formula & space group & theory & volume per atom [Å³ per atom] \\
\hline
N2SnZn & P-6m2 & PET-OMAD-S (machine-learned potential) & 12.8 \\